Computed values

crystal, system, theory, remark, result
gas-phase dissociative ionization e⁻ + Nb(NMe2)2 → Nb(NMe2) + NMe2⁺ + 2 e⁻, -, r2SCAN-D4//ωB97X-D3(BJ), "not checked against measurements; a ground state's spin is unsure; the ion is taken intact, though it has a lower isomer", thermodynamic threshold energy at 0 K 11.98 eV
gaseous Si(vinyl)Cl3, -, PBE0-D3(BJ), -, interatomic distance between the central silicon atom and the carbon atom of the ligand 1.835 Å; interatomic distance between the central silicon atom and the chlorine atom of the ligand 2.038 Å; intrinsic atomic orbital charge on the central Si 1.15 e; QTAIM charge on the central Si 2.92 e
"stack of α-In2Se3 (fourfold side down), α-In2Se3 (fourfold side down) and α-In2Se3 (fourfold side up) (bottom to top) in AbBcA BcCaB CbAaC stacking", "stacking listed bottom to top, anions in uppercase", LDA, "not checked against measurements; rough, as the gap is nearly or fully closed", interlayer distance between the facing atomic planes of layers 1 and 2 from the bottom 2.752 Å; interlayer distance between the facing atomic planes of layers 2 and 3 from the bottom 2.769 Å
anatase TiO2 with 1 Ga for Ti and 1 Cl for O in 8 formula units, "lowest arrangement found, stress-free, space group P1", r2SCAN+rVV10, not checked against measurements, mean Ga–X distance (X = bonded atom) 1.913 Å; effective coordination number of Ga 4.2; mean Ti–X distance (X = bonded atom) 1.908 Å; effective coordination number of Ti 5
CHOH(ads) → HCO(ads) + H(ads) on Al-terminated γ-TiAl(110), -, harmonic transition-state theory on RPBE//rev-vdW-DF2, -, "log10(k_f/s⁻¹) at 200 °C 8.7; log10(k_f/s⁻¹) at 300 °C 9.4; log10(k_f/s⁻¹) at 400 °C 10.0; log10 k_b (s⁻¹ per site, unit coverages) at 300 °C 0.1"
"Zr–In pair (neutral atoms, isolated)", "lowest-energy electronic solution found, interaction potential in units of the bare nucleus–nucleus Coulomb energy", scalar-relativistic r2SCAN, not checked against measurements; r2SCAN's free Zr atom has a configuration that isn't the lowest in CCSD(T), screening function at r = 1.8 Å 0.000602; screening function at r = 2 Å 0.000265; screening function at r = 2.2 Å 4.61e-05; screening function at r = 2.4 Å -8.11e-05; screening function at r = 2.6 Å -0.000146
polar o-Hf0.5Zr0.5O2 with 6.25% of the cations replaced by Sc and 1.56% of the O sites left vacant as compensation, "(001) layer under equibiaxial strain of -1%, one Hf15Zr15Sc2O63 special quasi-random cell, domain-wall-free switching through Pbcm with oxygen displaced across the cation layers", LDA, not checked against measurements, "polarisation switching barrier 145.0 meV per formula unit; reaction energy of polarization switching, E_final − E_initial, without dopant rearrangement 2.2 meV per formula unit; half of the polarisation reversal 2P_s along the c-axis 66.6 μC/cm2"
the gas-phase dissociation GaCl3(OMe2) → GaCl2(OMe2) + Cl, -, ωB97M-V//ωB97X-D3(BJ), not checked against measurements, BDE(0 K) 4.43 eV
amorphous SiO2 with 4.1 OH per nm², "reaction Mo(CO)6 → Mo(CO)5* + CO at a full inhibitor layer of butanoic acid (bound by nPrCOOH + OH* → C4H7O2* + H2O; 3.4 per nm²), 1.45 nm² cell", r2SCAN+rVV10, not checked against measurements; one patch of a glass that a learned potential made; the slab has a lower form, "energy of the transition state with respect to the separated reactants 0.95 eV; activation energy from the adsorbed state 1.49 eV; ΔE_TS, inhibited minus uninhibited surface, each at its best site 0.58 eV; reaction energy from the separated reactants to the adsorbed products 0.50 eV; reaction energy to the fully separated products, referenced to the separated reactants 0.78 eV"
gas-phase dissociative electron attachment e⁻ + RuMe(CO) → Ru(CO)⁻ + CH3, -, ωB97M-V//ωB97X-D3(BJ), not checked against measurements, thermodynamic threshold energy at 0 K 1.37 eV
c-Ge (Fd-3m) at a substitutional Sb doping level of 2.0×10²⁰ cm⁻³ (atomic fraction 0.463%), "neutral dopants arranged periodically, fixed undoped r2SCAN cell, without spin-orbit interaction, E_c evaluated at L", LAK on r2SCAN geometries, not checked against measurements, free electrons per dopant 1
amorphous oxide of In and Zn in the atomic ratio 1:1, "Zn atom (neighbours O at 1.89, 1.96, 2.05 and 2.11 Å; H at 1.77 Å; nearest metal In at 3.01 Å; 1.77 Å from the defect) at an O vacancy holding two H (charge +1; as two H on metals; the missing O was bonded to 2 In and 1 Zn; nearest metals Zn at 1.8 Å, In at 2.1 Å, In at 2.2 Å, In at 3.2 Å and In at 3.4 Å)", r2SCAN, a learned potential made the glass; the structure isn't a minimum in HSE06; the isotropic part lacks core polarization; this form is never the stable one in HSE06, isotropic ⁶⁷Zn hyperfine coupling constant -40.8 MHz; principal value of A(⁶⁷Zn) with the smallest magnitude -22.2 MHz; principal ⁶⁷Zn hyperfine coupling constant of intermediate magnitude -47.6 MHz; ⁶⁷Zn hyperfine principal value (largest in magnitude) -52.5 MHz